When the aqueous OH⁻ etch step that breaks the Al-N bond of [Al(OH)3-NH2]⁻ (model cluster for AlN in caustic solution) (3 further explicit waters, etchant at 1 mol/L, hydrolysis) is calculated with r²SCAN-D4/SMD//B3LYP-D4 (remark: this method missed its lab check; continuum solvation is poor at so high a charge; includes the metal's uptake of water; the metal may hold too few waters), the G(reactant complex) − G(separated reactants) at 25 °C is -16.4 kJ/mol, the transition-state Gibbs energy with respect to the separated reactants (Al–N scission, 25 °C) is -8.5 kJ/mol and the relative Gibbs energy of the post-reaction complex (25 °C, separated reactants as zero) is -36.3 kJ/mol. When the conversion of [RuOF4(HF)] to [RuF6(H2O)] by uptake of one HF molecule in water is calculated with ωB97M-V/SMD//B3LYP-D4 with no outer waters (remark: not checked against measurements, and ωB97M-V/SMD's mean absolute error on binding constants is 8.1 log units), the decimal logarithm of the equilibrium constant K at 25 °C is -27.2 and the standard Gibbs free energy of reaction at 25 °C is 155.3 kJ/mol. When an O atom (bonded to 1 In, 1 Ga and 2 Zn; to 1 Ga and 2 Zn without the defect; 3.29 Å from the defect) at an O vacancy (charge 0; the missing O was bonded to 1 In, 1 Ga and 1 Zn; nearest metals Ga at 1.4 Å, Zn at 1.5 Å, In at 2.8 Å, Ga at 3.3 Å and Zn at 3.5 Å) in amorphous indium gallium zinc oxide with an atomic ratio of In:Ga:Zn = 1:1:4 is calculated with HSE06 on r²SCAN geometries (remark: such values missed their lab check; a learned potential made the glass), the ¹⁷O quadrupole coupling constant (C_Q) is -3.28 MHz. When W(110) with adsorbed W(CH3)4 is calculated with rev-vdW-DF2, the minimum W-W bond length between adsorbate and surface is 2.55 Å, the shortest C-W distance (adsorbate C, surface W) is 2.26 Å, the shortest H-W distance (adsorbate H, surface W) is 2.03 Å, the longest tungsten-carbon bond length in the adsorbate is 2.62 Å, the tungsten–hydrogen bond length in the adsorbate is 2.15 Å and the longest carbon-hydrogen bond length in the adsorbate is 1.17 Å. When the ligand transfer F* + HCOOH → HCOO* + HF, which hands HCOO to a top Hf atom (originally bonded to 5 F and 1 O) on amorphous HfO2 with 6.7 F per nm² (1.19 nm² cell) is calculated with r²SCAN+rVV10 (remark: one patch of a glass that a learned potential made; the surface is metastable, as it has a lower form), the zero-point energy contribution to the activation energy from the adsorbed state is -0.09 eV, the zero-point energy correction to the transition-state energy, relative to the separated reactants is -0.02 eV, the zero-point energy contribution to the adsorption energy prior to reaction is 0.08 eV and the ZPE correction to the reaction energy (separated reactants → separated products) is -0.07 eV. We ran harmonic transition-state theory on RPBE//rev-vdW-DF2 on the loss of one H atom from adsorbed HCOOH to the Ru(10-11) surface, leaving COOH* and H* and found that its lg(k_fwd/s⁻¹) at 200 °C is 13.0, its lg(k_fwd/s⁻¹) at 300 °C is 13.1, its lg(k_fwd/s⁻¹) at 400 °C is 13.1, its log10(k_rev/s⁻¹) at 300 °C, per site at unit coverages is 4.1 and its log10 of the reactive sticking coefficient at 300 °C is -5.1. When near-interfacial H_i defect in an a-HfO2/a-In3GaZn2O8 stack (0.1 Å into the amorphous HfO2 from interface 2, bonded to 1 O at charge +1, bonded to 1 Hf + 1 In at charge -1, Fermi level at the VBM of amorphous In3GaZn2O8, against H2 molecules) is calculated with r2SCAN meta-GGA (remark: one site in one model; its depth differs with its charge; not checked against measurements), the formation energy, charge state -1 is 2.92 eV. When ZrB2 in P6/mmm (AlB2-type structure, in shear on (10-11) along [-12-10], other stresses relaxed) is calculated with r2SCAN meta-GGA, the length of the most stretched Zr–B bond at 29.3% shear strain is 3.090 Å and the length of the most stretched Zr–B bond at 29.8% shear strain is 3.345 Å. We ran rev-vdW-DF2//r²SCAN+rVV10 on the reaction [C6H6N]* + HfCl4 → Cl* + [C6H6N]HfCl3 at a full inhibitor layer of aniline (bound by aniline → C6H6N* + ½ H2; 4.3 per nm²) on clean NiAl(110) (0.92 nm² cell) (remark: not checked against measurements) and found that its net reaction energy with reactants and products at infinite separation is 0.61 eV. When ScCuSi in Pnma (r2SCAN structure, axes b < a < c) is calculated with HSE06 hybrid DFT, the mean Fermi velocity v_F is 3.70 ×10⁵ m/s. When the reaction CH3C(O)CHCHCHCHCH* → CH2C(O)CHCHCHCHCH* + H* on Mo(110) is calculated with harmonic transition-state theory on rev-vdW-DF2 (remark: this method missed its lab check on barriers), the lg(k_fwd/s⁻¹) at 200 °C is 5.7, the lg(k_fwd/s⁻¹) at 300 °C is 6.9, the lg(k_fwd/s⁻¹) at 400 °C is 7.8 and the log10(k_rev/s⁻¹) at 300 °C, per site at unit coverages is 1.4. When substitutional O on the Si site at the (4,1) stacking fault on the (0001) plane in SiC in P63mc (4H polytype, Zhdanov numbers counted towards the Si face, charge 0, relative to its hexagonal site in the bulk) is calculated with HSE06 on r²SCAN geometries (VASP) (remark: not checked against measurements), the site energy ΔE in a cubic stacking environment, 0.3 Å from the centre of the planar defect towards the cation-terminated face is 0.004 eV, the site energy at 2.2 Å from the fault center toward the anion face (cubic stacking) is 0.013 eV and the E_seg (hexagonal stacking, 2.8 Å from the fault midplane toward the cation face) is -0.012 eV.